First-principles data

1. amorphous InGaZnO4, H atom (neighbours Ga at 1.79 Å (which has 4 O), Zn at 1.88 Å (3 O); nearest O at 2.63 and 2.64 Å) at an O vacancy holding one H (charge +1; as H on metal; the missing O was bonded to 1 In, 2 Ga and 1 Zn; nearest metals Ga at 1.9 Å, Zn at 2.1 Å, In at 2.3 Å, Ga at 2.5 Å and Ga at 2.9 Å): LAK on r2SCAN geometries (remark: such values missed their lab check, which had only other elements; a learned potential made the glass) ²H quadrupole coupling constant C_Q 0.038 MHz, asymmetry ηQ of the quadrupole coupling tensor 0.42